First-principles data

When trigonal Sr₂GeReO₆ (P-3m1, No. 164) is calculated with SevenNet-l3i5 (machine-learned potential) (remark: not the ground state), the V/N is 13.7 A^3/atom.

We ran PET-OMat-S (machine-learned potential) on AsAl2BN4 (Pm) (+1.5% biaxial strain in the (001) plane) and found that its strain-induced change in total energy is 5.200 meV/atom and its mean in-plane stress (negative in compression) is 5.640 GPa.

We ran LDA on monoclinic GaB₂N₂As (Cm, No. 8) (+2.4% biaxial strain parallel to (001)) and found that its maximum first-shell bond length around nitrogen is 1.806 angstrom and its εzz (z normal to the (001) plane) is -1.467 %.

We ran PBEsol on CaAlGe (P-6m2) and found that its ΔHf is -0.47 eV atom⁻¹.